{"formula": "ZnPbHg6Se8", "sg": "Pm", "xc": "HSE06", "calculated lowest direct bandgap [eV]": 0.975}
{"formula": "carbonyl sulfide", "sg": "#160", "xc": "rVV10", "electron effective mass m* [mₑ]": 1.43}
{"formula": "PtCuPS2", "sg": "#36", "xc": "r2SCANh", "calculated lowest direct bandgap [eV]": 1.201}
{"formula": "CaIrAl4Si2", "sg": "#123", "xc": "LDA", "near-Fermi-level density of states (DOS, window half-width ≈ 0.2 eV) [states/eV per atom]": 0.205}
{"formula": "Ca3Zn2Ga", "sg": "#164", "case": "+1% (10-10) biaxial strain, out-of-plane dimension fixed", "xc": "r2SCAN", "average nearest-neighbor distance [Å]": 3.159, "shortest Ca nearest-neighbour distance [Å]": 3.151, "d_max from Ca to its first coordination shell [Å]": 3.248}
{"formula": "Pt5Cu", "sg": "#189", "xc": "PBEsol", "remark": "without LO-TO splitting", "highest Γ-point phonon frequency [1/cm]": 190}
{"formula": "ytterbium(II) iodide", "sg": "#62", "case": "in the unit cell of EuI2", "xc": "HSE06", "calculated electronic band gap [eV]": 3.3}
{"formula": "Pt4Au3", "sg": "#146", "xc": "r2SCAN-L", "remark": "doubtful: it includes the strain energy of another functional's geometry", "E_f [eV per atom]": 0.1}